| formula | system | theory | remark | result |
|---|---|---|---|---|
| near-interfacial O_i defect in a heterostructure of a-Al2O3 on bixbyite In2O3(001) | z = 0.4 Å into a-Al2O3 (z = 0 at interface 2), bonding neighbors: q = +2, 2 Al + 1 In, and q = -2, 4 Al | DFT-HSE06 | one site in one model; the defect moves or rebonds away from this site; its depth differs with its charge | net spin magnetic moment in charge state -1 1 μB; nearest-neighbor distance of the O atom, to Al, charge state -1 1.800 Å; IAO-based partial atomic charge on O at total charge -1 -0.88 e; maximum Hirshfeld spin moment on a single atom (O), charge state -1 0.79 μB |
| non-crystalline In–Ga–Zn oxide with [In]:[Ga]:[Zn] = 1:1:2 | O atom (neighbours Zn at 1.91 Å (which has 4 O), Zn at 1.93 Å (4 O), In at 2.06 Å (5 O)), defect-free quenched configuration #7, spectral broadening 1 eV, measured ZnO peak used as the energy calibration standard | r2SCAN with a full core hole | not checked against measurements; a learned potential made the glass | O K-edge XAS peak cross-section (1st of 4 peaks) 1.01 Mb; oxygen K-edge photoabsorption cross section at peak 2 of 4 0.61 Mb; O K-edge XAS peak height (absolute cross section, 3rd of 4 peaks) 0.49 Mb; O K-edge NEXAFS peak height (absolute cross section, 4th of 4 peaks) 0.53 Mb |
| 2×1-reconstructed (100) face of silicon with one hydrogen atom chemisorbed on every dimer atom | band of the Mo-N stretch of N bonded to two C and Mo (mixed with the skeletal bend at Mo bonded to three N and Si; symmetric N-C stretch of CH3 bonded to N; one mode per cell) at the reacting site after the step Si-H* + Mo(NtBu)2(NMe2)2 → Si-Mo(NtBu)2(NMe2)* + HNMe2, 1.2 nm² supercell | r2SCAN+rVV10 | not checked against measurements; the product may have lower forms | infrared intensity per cell for polarization perpendicular to the surface 0.2 km/mol |
| Mo atom inserted into amorphous Ta3N5 | charge q = +2, E_F − E_VBM = E_g/2, mean of the per-cell minimum-energy sites | PBEsol on r2SCAN geometries | not checked against measurements; a learned potential made the glass | solution energy relative to bulk Mo -1.85 eV; solution energy relative to a free molybdenum atom -8.97 eV |